Simulation summary

1. Li2 Mg1 Se4 Sn1 (space group #39): r2SCAN+rVV10 shear modulus 14 GPa, Young's modulus 36 GPa
2. Be2 S24 Zn23 (space group #8): r2SCAN meta-GGA shear modulus 36 GPa, Young's modulus 94 GPa
3. Gd1 Nb4 Se8 (space group #194): r2SCAN meta-GGA shear modulus 39 GPa, Young's modulus 97 GPa
4. Al2 Ge2 O7 (space group #15): r2SCAN meta-GGA shear modulus 67 GPa, Young's modulus 171 GPa
5. O6 Tl3 Y1 (space group #206): r2SCAN meta-GGA shear modulus 35 GPa, Young's modulus 97 GPa
6. Be10 Li22 O21 (space group #5): r2SCAN meta-GGA shear modulus 76 GPa, Young's modulus 183 GPa
7. Mo3 Sb1 Se5 (space group #8): r2SCAN+rVV10 shear modulus 28 GPa, Young's modulus 73 GPa
8. F7 Hf1 Rh1 (space group #14): r2SCAN meta-GGA shear modulus 52 GPa, Young's modulus 128 GPa
9. Ag2 Mn1 Se4 Si1 (space group #31): r2SCAN+rVV10 shear modulus 13 GPa, Young's modulus 35 GPa
10. La2 Sb1 Si1 (space group #63): r2SCAN meta-GGA shear modulus 31 GPa, Young's modulus 77 GPa
11. 2H-copper(I) aluminate: r2SCAN+U shear modulus 83 GPa, Young's modulus 218 GPa
12. ordered CoGe0.5Si0.5 (space group #4): r2SCAN meta-GGA shear modulus 106 GPa, Young's modulus 273 GPa
13. Ce1 O8 Th3 (space group #221): r2SCAN meta-GGA shear modulus 88 GPa, Young's modulus 230 GPa
14. VMnP (space group P-62m): r2SCAN+rVV10 shear modulus 117 GPa, Young's modulus 286 GPa
15. YB3O6 (yttrium metaborate) (space group #15): r2SCAN meta-GGA shear modulus 69 GPa, Young's modulus 166 GPa
16. Co4 Hf1 Mn2 Sb4 Ta1 (space group #82): r2SCAN meta-GGA shear modulus 75 GPa, Young's modulus 190 GPa
17. VPtB3 (space group Cmcm): DFT (PBEsol) shear modulus 118 GPa, Young's modulus 314 GPa
18. Ca7 O27 Ta8 (space group #160): r2SCAN meta-GGA shear modulus 96 GPa, Young's modulus 238 GPa
19. Mg3Ni2 (space group Cmmm): r2SCAN meta-GGA shear modulus 28 GPa, Young's modulus 73 GPa
20. Be1 N2 Ti1 (space group #186): r2SCAN meta-GGA shear modulus 123 GPa, Young's modulus 315 GPa
21. Na1 Nb3 Ru8 Sn5 Sr2 (space group #123): r2SCAN+rVV10 shear modulus 35 GPa, Young's modulus 89 GPa
22. Co2 Cu1 H1 O4 (space group #11): r2SCAN meta-GGA shear modulus 70 GPa, Young's modulus 183 GPa
23. B2 Mo1 Re1 (space group #109): r2SCAN meta-GGA shear modulus 151 GPa, Young's modulus 396 GPa
24. Hf3SnC2Sb (space group R3m): r2SCAN meta-GGA shear modulus 29 GPa, Young's modulus 74 GPa